{"compound": "CuPt-ordered Ga₀.₅Al₀.₅As", "system": "(11-20) face, 6.0 Å film", "method": "HSE06@PBE", "theoretical lowest direct band-gap energy E_dir [eV]": 1.101}
{"compound": "WMoSTe3", "space_group": "P3m1", "system": "Cl substituting for S, 1 in 4", "method": "rev-vdW-DF2", "theoretical width of the largest electronic gap close to E_F [eV]": 0.438, "theoretical E_gap (HOMO-LUMO) [eV]": 0.000}
{"compound": "alpha-Si3N4", "space_group": "P31c", "system": "neutral N vacancy (site 4 of 4), 28-atom cell", "method": "PBE", "net spin magnetisation per cell [Bohr magnetons]": 1, "maximum local spin moment [Bohr magnetons]": 0.113}
{"compound": "MoReS4", "space_group": "C2/m", "system": "sheet, 1 layer", "method": "PBE+D3(BJ)", "density of electronic states g(E) within roughly 0.2 eV on either side of the Fermi level [states/eV per atom]": 0.511}
{"compound": "rock salt magnesium monoxide", "method": "PBE", "theoretical width of the largest electronic gap close to E_F [eV]": 4.472, "theoretical E_gap (HOMO-LUMO) [eV]": 4.472, "experimental value": "band gap 8.0 eV (rock-salt, approximate value)"}
{"compound": "CaCu5-type Cu₅Y", "space_group": "P6/mmm", "system": "neutral Y vacancy (V_Y), 36-atom cell, Cu-rich", "method": "optB88-vdW", "remark": "doubtful: it includes the strain energy of another functional's geometry", "defect formation energy [eV]": 1.66}
{"compound": "In2GaAlO6", "space_group": "P-6m2", "system": "neutral Ga-on-In antisite, 30-atom cell", "method": "PBEsol", "theoretical width of the largest electronic gap close to E_F [eV]": 1.683, "theoretical E_gap (HOMO-LUMO) [eV]": 1.683}
{"compound": "orthorhombic SnMnCu₂", "space_group": "Cmcm", "system": "(001) face, 4.3 Å film", "method": "r2SCAN", "work function φ [eV]": 4.44}
{"compound": "cubic ordered Mg₀.₂₅Zn₀.₇₅O", "space_group": "Pm-3m", "method": "rigid-ion Morse (force field)", "elastic Debye temperature θ_D [K]": 652.8}
{"compound": "cubic AgMg₂Li", "space_group": "Fm-3m", "system": "(110) face, 11.8 Å film", "method": "WC", "work function φ [eV]": 3.90}
{"compound": "rhombohedral ZnCuSTe", "space_group": "R3m", "method": "PBEsol", "density of electronic states g(E) within roughly 0.4 eV on either side of the Fermi level [states/eV per atom]": 0.370}
{"compound": "cubic Zn₄Li₄AsP₃", "space_group": "P-43m", "method": "PET-OMat-S (machine-learned potential)", "B_0 [GPa]": 57}
{"compound": "Si3C", "space_group": "P-4m2", "system": "As substituting for Si (next to 2 C), under +1.2% of biaxial strain in the (001) plane, 1 in 24", "method": "PBEsol", "density of electronic states g(E) within roughly 0.4 eV on either side of the Fermi level [states/eV per atom]": 0.143}
{"compound": "monoclinic ordered Hf₀.₅Zr₀.₅Se₂", "space_group": "C2/m", "system": "sheet, 1 layer", "method": "HSE06", "CBM depth below vacuum [eV]": 4.93}
{"compound": "C40 tantalum digermanide", "method": "PBE", "remark": "doubtful: it includes the strain energy of another functional's geometry", "enthalpy of formation [eV atom⁻¹]": -0.20}
{"compound": "rhombohedral lanthanum yttriate (LaYO₃)", "space_group": "R32", "system": "Sr substitutional on Y (Sr_Y), 1 in 6", "method": "r2SCAN", "lattice constant a [Å]": 6.058, "cell length c [Å]": 15.39, "mean dopant–neighbour distance over the 6 closest atoms [Å]": 2.536, "atomic volume change ΔΩ/Ω_0 [%]": 1.692}
{"compound": "orthorhombic AlGa₂P₂As", "space_group": "Imm2", "system": "(010) face, 7.8 Å film", "method": "PBE0@PBE", "CBM depth below vacuum [eV]": 3.61}
{"compound": "chalcopyrite cadmium germanium diarsenide", "space_group": "I-42d", "system": "(110) face, 4.2 Å film", "method": "LDA", "surface energy γ [J m⁻²]": 0.59}
{"compound": "Zn5Se4Te", "space_group": "R3m", "method": "LDA", "lattice constant a [Å]": 4.007, "cell length c [Å]": 49.06, "theoretical density [g/cm^3]": 5.624, "mean nearest-neighbour distance [Å]": 2.429, "shortest interatomic distance [Å]": 2.402}
{"compound": "Ti5CN4", "space_group": "Immm", "method": "PBE", "average volume per atom [Å³/atom]": 9.7}
{"compound": "monoclinic Al₂Ga", "space_group": "C2/m", "system": "neutral antisite Ga on the Al sublattice (Ga_Al) (next to 6 Al and 6 Ga), 36-atom cell", "method": "PBEsol", "average nearest-neighbor outward relaxation at the defect site [Å]": 0.012, "maximum host-atom displacement Δr_max [Å]": 0.017}
{"compound": "rhombohedral Si₂CGe", "space_group": "R3m", "system": "(11-20) face, 3.4 Å film", "method": "PBE", "theoretical lowest direct band-gap energy E_dir [eV]": 0.964}
{"compound": "hexagonal dinickel germanide (Ni₂Ge)", "space_group": "P6₃/mmc", "system": "(11-20) face, 7.9 Å film", "method": "LDA", "theoretical band gap [eV]": 0.00}
{"compound": "O3-RhNaO₂", "system": "neutral antisite Rh on the Na sublattice (Rh_Na), under -3% of biaxial strain in the (0001) plane, 28-atom cell, from the pure elements", "method": "PBEsol", "defect formation energy [eV]": 5.05}